DFT results

Calculations on In4GaN2Sb3 (R3m) with r2SCAN yield a density of states within about 0.2 eV of the Fermi level of 0.177 states/eV per atom.
Calculations on trigonal AlPbTe3 (P-31m) with r2SCAN+rVV10 yield a density of states within about 0.2 eV of the Fermi level of 0.599 states/eV per atom.